NiBiNO (P4/nmm), at p = 12 GPa / PBEsol / density of states N(E) averaged over approximately EF ± 0.2 eV 0.274 states/eV per atom
CuAl8 (I4/mmm) / PBEsol / density of states N(E) averaged over approximately EF ± 0.2 eV 0.330 states/eV per atom
GdNi2Ge2 (I4/mmm) / BEEF-vdW / density of states N(E) averaged over approximately EF ± 0.2 eV 0.717 states/eV per atom / spin polarization P close to the Fermi level -14.28 % / maximum local spin moment 6.781 μB
V2Ga3 (P-1) / PBEsol (remark: doubtful: it relaxed to a cell whose proportions differ from the given one's by over 8%) / density of states N(E) averaged over approximately EF ± 0.2 eV 0.435 states/eV per atom
La3Fe2Ge2 (Immm) / r2SCAN / density of states N(E) averaged over approximately EF ± 0.2 eV 0.755 states/eV per atom
Hf2NbC2N (Imm2) / PBEsol / density of states N(E) averaged over approximately EF ± 0.2 eV 0.283 states/eV per atom
Ti2Si (I4/mcm), at the lattice parameters of Ti2Ge / SCAN / density of states N(E) averaged over approximately EF ± 0.2 eV 0.518 states/eV per atom
TiPt3 (Pmmn) / HSEsol / density of states N(E) averaged over approximately EF ± 0.2 eV 0.246 states/eV per atom
La3Pt2Ge2 (Immm), at the lattice parameters of La3Ni2Ge2 / vdW-DF-cx / density of states N(E) averaged over approximately EF ± 0.2 eV 0.679 states/eV per atom
CrRu3Co2 (Amm2) / PBEsol / density of states N(E) averaged over approximately EF ± 0.2 eV 1.045 states/eV per atom
Ca2Au4GaGe3 (P-4m2) / MS-B86bl / density of states N(E) averaged over approximately EF ± 0.2 eV 0.390 states/eV per atom
MgMnZn2N (P4/mmm), at the lattice parameters of MgMnNi2N / LAK / density of states N(E) averaged over approximately EF ± 0.2 eV 0.352 states/eV per atom / spin polarization P close to the Fermi level -41.51 % / maximum local spin moment 3.260 μB